Formula & Space group & System & Functional & Result & expt. \\
\hline
beta-cristobalite AlPO$_{4}$ & F$\bar{4}$3m & - & DFT-PBEsol & formation energy -2.67 eV/atom & AlPO4 (phase not stated): formation enthalpy -1733.8 kJ/mol (single crystal, 298 K) \\
ZrF$_{4}$ & Fdd2 & - & TASK & computed smallest direct gap 7.966 eV & - \\
ZnInGaHfN4 & Pm & - & DFT-HSE06 & computed electronic band gap 1.57 eV & - \\
Ti$_{5}$VNiPd & Pmm2 & +3% isotropic strain within the (100) plane & PET-OMat-S (machine-learned potential) & E(ε) − E(0) 17.75 meV atom⁻¹; avg. in-plane stress (+ = tension) 5.965 GPa & - \\
Lu$_{6}$NbO$_{12}$ & R$\bar{3}$ & - & MACE-MPA-0 (machine-learned potential) & formation energy -3.58 eV/atom & - \\
Ta$_{2}$Nb$_{2}$AsN$_{3}$ & Pmm2 & - & AM05 & electronic DOS in a window of about ±0.2 eV centered on the Fermi energy 0.110 states/eV per atom & - \\
MnCu$_{4}$In & F$\bar{4}$3m & uniaxial strain ε = +3% along [110] & r²SCAN+rVV10 & total magnetic moment per atom 0.70 μB/atom & - \\
Cu2InGaS4 & I-42m & - & DFT-PBEsol & bulk elastic modulus 82 GPa & - \\
BaMg3La2 & P4/mmm & - & HISS & volume per atom 35.1 Å³ per atom & - \\
WMoCuAl$_{9}$ & P312 & - & DFT-PBEsol & electronic DOS in a window of about ±0.4 eV centered on the Fermi energy 0.475 states/eV per atom & - \\
Au$_{4}$CuSn$_{3}$ & Pmm2 & - & DFT-HSE06 & computed electronic band gap 0.00 eV & - \\
CaMg3Rh4N4 & I-42m & - & DFT-PBEsol & computed electronic band gap 0.00 eV & - \\